Computed values

crystal	case	method	remark	result
SiO₂(101) surface (α-cristobalite) bearing 4.9 OH/nm² as single silanols	reaction O-H* + SiMe2(NMe2)2 → O-SiMe2(NMe2)* + HNMe2 (first ligand exchange), 1.63 nm² supercell	r2SCAN+rVV10	this method missed its lab check on barriers; a higher saddle may lie on the way	Ea from the adsorbed state 0.52 eV; TS energy vs. separated reactants -0.48 eV
amorphous TiO₂ surface with an OH density of 4.1 nm⁻²	reaction O-H* + MoO2Br2 → O-MoOBr2(OH)*, surface cell area 1.46 nm²	r2SCAN+rVV10	this method missed its lab check on barriers; a higher saddle may lie on the way; an unconfirmed saddle; one patch of a glass that a learned potential made	activation barrier relative to the adsorbed state 1.00 eV; apparent activation energy relative to the separated reactants -0.40 eV
otherwise hydrogen-terminated Si(001) 2x1 surface with rebonded SB-type steps	reaction SiCl4(g) → SiCl3* + Cl* (dissociative adsorption) at the two atoms of the upper terrace's last dimer (bare Si and bare Si), 4.73 nm² supercell	RPBE//r2SCAN+rVV10	r2SCAN+rVV10 missed its lab check on barriers; a barrierless path may exist	Ea from the adsorbed state 0.40 eV; TS energy vs. separated reactants 0.64 eV; energy barrier of the reverse step 2.29 eV; overall reaction barrier, maximum energy rise from any state to a subsequent state 0.64 eV
bare Co(0001) slab	reaction C6H6N* + H2O → aniline + OH* at a full inhibitor layer of aniline (bound by aniline → C6H6N* + ½ H2; 2.0 per nm²), surface cell area 1.47 nm²	optB88-vdW//r2SCAN+rVV10	r2SCAN+rVV10 missed its lab check on layers' densities and losses; an unconfirmed saddle; includes a rearrangement of the surface; the reference surface isn't in its lowest form; the saddle covers only part of the step; the top comes before the co-reactant splits	activation barrier relative to the adsorbed state 0.01 eV
Si₀.₇₅Ge₀.₂₅ (001) 2x1, clean, fully strained to Si, in-plane strain −1.0%	reaction BH3(g) → BH2* + H* (dissociative adsorption) at the two atoms of one dimer (bare Ge and bare Ge), 2.36 nm² supercell	RPBE//r2SCAN+rVV10	r2SCAN+rVV10 missed its lab check on barriers; one random arrangement of the alloy	Ea from the adsorbed state 0.18 eV; TS energy vs. separated reactants -0.75 eV; energy barrier of the reverse step 0.09 eV
Cu₂O(100) with 5.6 bridging OH/nm² (model of native copper oxide)	reaction O-H* + WF6 → O-WF5* + HF, surface cell area 1.43 nm²	HSE06-D3(BJ)//r2SCAN+rVV10	r2SCAN+rVV10 missed its lab check on barriers	activation barrier relative to the adsorbed state 0.77 eV; apparent activation energy relative to the separated reactants 0.08 eV
uncovered Cu(111) surface	reaction RuCp2 → Ru(C5H5)* + C5H5* (dissociative adsorption), 0.88 nm² supercell	r2SCAN+rVV10	this method missed its lab check on barriers; a higher saddle may lie on the way; the saddle covers only a later part of the step; the saddle covers only part of the step	Ea from the adsorbed state 1.24 eV; TS energy vs. separated reactants 0.43 eV; reverse activation energy from an intermediate 1.09 eV; overall reaction barrier, maximum energy rise from any state to a subsequent state 1.24 eV
β-Si₃N₄(0001) with mixed NH₂ (6.0 per nm²) and NH (6.0 per nm²) termination	reaction Mo(CO)6 → Mo(CO)5* + CO (neutral ligand's displacement), 1.50 nm² supercell	r2SCAN+rVV10	not checked against measurements	Ea from the adsorbed state 1.37 eV; TS energy vs. separated reactants 0.94 eV; reverse reaction barrier relative to the adsorbed product state 0.75 eV; Ea,overall incl. desorption (largest energy increase from any state to a later one) 1.37 eV
Ru(0001) whose terrace holds 8.9 O atoms per nm²	etch step *RuO2 + *O → RuO3(g) (the Ru is an adatom, and takes O from the terrace), 1.01 nm² supercell	rev-vdW-DF2//r2SCAN+rVV10	not checked against measurements	ΔE‡ 0.49 eV; activation energy of the reverse reaction, measured from the adsorbed products 0.08 eV; Ea,overall (largest rise from any state to a later one, incl. desorption) 3.70 eV
fluorinated monoclinic ZrO2(-111), with 18.0 F per nm²	etch step *ZrF5 + HCl(g) → *ZrF5-Cl + H (on 1 O) (HCl splitting its H-Cl bond), cell area 1.33 nm²	rev-vdW-DF2//r2SCAN+rVV10	not checked against measurements; a lower path may exist; a surface atom is also pulled from its site; the surface is metastable, as it has a lower form	Ea (from the adsorbed state) 1.46 eV; ETS (relative to separated reactants) 1.16 eV; effective barrier (largest energy rise from an earlier to a later state along the pathway) 1.46 eV
m-HfO₂(1̄11) chlorinated to 9.2 Cl per nm²	ligand transfer Cl* + Sn(acac)2 → acac* + SnCl(acac), which hands acac to a top Hf atom (originally bonded to 4 O and 3 Cl), 1.31 nm² supercell	ωB97M-V//r2SCAN+rVV10	r2SCAN+rVV10 missed its lab check on barriers; a lower path may exist; includes the strain of a crowded layer; the saddle may be that of another motion	Ea from the adsorbed state 1.00 eV; ETS relative to the separated reactants 0.20 eV; Ea,overall (largest rise from any state to a later one, incl. desorption) 1.02 eV
Cl-terminated Si₀.₅Ge₀.₅(100)-(2×1) with one Cl per dimer atom	etch step (*Ge)(*Si)(*SiCl)GeCl + HCl(g) → (*Ge)(*SiCl)GeCl2 + *SiH (HCl breaking the Ge-Si back bond), at the Ge that starts bonded to Cl at 2.16, Si at 2.41, Si at 2.47 and Ge at 2.44 Å, whose 2.41 Å bond breaks, 1.22 nm² cell	RPBE//r2SCAN+rVV10	r2SCAN+rVV10 missed its lab check on barriers; a higher saddle may lie on the way; a lower path may exist; one random arrangement of the alloy; other bonds change too	Ea (from the adsorbed state) 2.30 eV; ETS (relative to separated reactants) 2.38 eV; effective barrier (largest energy rise from an earlier to a later state along the pathway) 2.38 eV
bare GaN(112̄0)	reaction GeH4(g) → GeH3* + H* (dissociative adsorption; GeH3 goes to the Ga atom and H to the N atom) at two bonded surface atoms (bare Ga and bare N), cell area 1.14 nm²	RPBE//r2SCAN+rVV10	r2SCAN+rVV10 missed its lab check on barriers	activation energy Ea measured from the adsorbed state 0.74 eV; energy of the transition state with respect to the infinitely separated reactants 0.90 eV; Ea (reverse) 1.88 eV; effective barrier (largest climb from any state to a later one along the reaction path) 0.90 eV
4H-SiC(0001), with one H on each top Si atom	etch step (*C)SiH3 + H(g) → *C• + SiH4(g) (H• breaking the last Si-C back bond, from the Si side; once the site has reacted with 2 H2), 0.98 nm² cell	HSE06-D3(BJ)//r2SCAN+rVV10 with a ωB97M-V cluster correction	r2SCAN+rVV10 missed its lab check on barriers; a lower path may exist; on the hexagonally stacked one of this polytype's two terraces; other bonds change too; semilocal DFT tends to lower or remove radicals' barriers	Ea (from the adsorbed state) 0.38 eV; ETS (relative to separated reactants) 0.43 eV; effective activation energy Ea,eff (largest rise from any state to any subsequent state, desorption included) 0.43 eV
bare TiN(100)	reaction C6H18NSi2* + H2 → SiMe3(NHSiMe3) + H* at a full inhibitor layer of hexamethyldisilazane (bound by SiMe3(NHSiMe3) → Si2C6H18N* + ½ H2; 1.7 per nm²), 1.78 nm² cell	optB88-vdW//r2SCAN+rVV10	r2SCAN+rVV10 missed its lab check on layers' densities and losses	activation barrier relative to the adsorbed state 0.54 eV; apparent activation energy relative to the separated reactants 0.46 eV; reaction energy from the separated reactants to the adsorbed products -0.03 eV; reaction energy between isolated reactants and isolated products 1.64 eV; energy required to desorb the gaseous product 1.67 eV
uncovered Rh(111) surface	reaction MoO2Cl* → MoO2* + Cl* (further dissociation; following MoO2Cl2 → MoO2Cl* + Cl*; the grafted Mo is bonded to three Rh of the surface), 0.99 nm² supercell	RPBE//r2SCAN+rVV10	not checked against measurements; its electronic state is in doubt; r2SCAN+rVV10's magnetism here may be an artefact	forward reaction barrier, Ea,fwd 0.67 eV; energy barrier of the reverse step 0.01 eV
Al₀.₅Ga₀.₅N (101̄0) surface, otherwise clean	reaction NH3(g) + CH3* → NH2* + CH4(g) (exchange with a surface group; the molecule's H atom bonds to the surface group's C atom, and the rest of the molecule stays on the surface) at a surface Ga atom, next to an H-covered N atom, in-plane cell area 1.27 nm²	ωB97M-V//r2SCAN+rVV10	not checked against measurements; a higher saddle may lie on the way; one random arrangement of the alloy; the barrier may be largely the molecule's release from another site; the saddle covers only a later part of the step	Ea from the adsorbed state 1.59 eV; TS energy vs. separated reactants 0.02 eV; reverse reaction barrier relative to the adsorbed product state 0.76 eV
clean AlN (112̄0)	reaction SiH4(g) → SiH3* + H* (dissociative adsorption; SiH3 goes to the N atom and H to the Al atom) at two bonded surface atoms (bare Al and bare N), 1.07 nm² supercell	r2SCAN+rVV10	this method missed its lab check on barriers	Ea from the adsorbed state 0.07 eV; TS energy vs. separated reactants -0.82 eV; energy barrier of the reverse step 0.94 eV
bare Al₂O₃(0001) (α phase)	reaction SiMe2(NMe2)2 → SiMe2(NMe2)* + NMe2* (dissociative adsorption), 1.37 nm² supercell	HSE06-D3(BJ)//r2SCAN+rVV10	r2SCAN+rVV10 missed its lab check on barriers	Ea from the adsorbed state 0.53 eV; TS energy vs. separated reactants -2.20 eV; energy barrier of the reverse step 0.61 eV
Al₀.₅Ga₀.₅As (110) surface, otherwise clean	reaction CH3* + H* → CH4(g) (recombinative desorption) at two bonded surface atoms (Ga-CH3 and As-H), 1.36 nm² supercell	r2SCAN+rVV10	this method missed its lab check on barriers; a higher saddle may lie on the way; one random arrangement of the alloy	forward reaction barrier, Ea,fwd 1.54 eV; reverse reaction barrier relative to the adsorbed product state 1.87 eV
Ge(100)-(2×1), with one H on each dimer atom	etch step (*Ge)2(*GeH)GeH + HF(g) → (*Ge)2GeHF + *GeH2 (HF breaking the Ge-Ge dimer bond), 1.28 nm² cell	r2SCAN+rVV10	this method missed its lab check on barriers	Ea (from the adsorbed state) 1.39 eV; ETS (relative to separated reactants) 1.20 eV; Ea (reverse) 1.54 eV
amorphous InGaZnO₄ surface with an OH density of 6.9 nm⁻²	reaction O-H* + O-SiMe2(NMe2)* → (O)2SiMe2* + HNMe2 (later ligand exchange; following O-H* + SiMe2(NMe2)2 → O-SiMe2(NMe2)* + HNMe2; the grafted Si is bonded to one O of the surface), 1.16 nm² supercell	RPBE//r2SCAN+rVV10	r2SCAN+rVV10 missed its lab check on barriers; a higher saddle may lie on the way; may be largely strain; one patch of a glass that a learned potential made; the saddle covers only part of the step	forward reaction barrier, Ea,fwd 1.48 eV